DFT results

When the band of the bend of OH bonded to Si (2 modes per cell) at the reacting site after the step O-H* + Si(nPr)Cl3 → O-Si(nPr)Cl2* + HCl on alpha-cristobalite SiO2 (101) surface carrying 4.9 × 10¹⁴ single silanols/cm² (1.6 nm² cell) is calculated with rev-vdW-DF2 (remark: not checked against measurements; the product may have lower forms; less sure, as it couples to atoms that were held), the out-of-plane IR intensity per cell is 140 km/mol.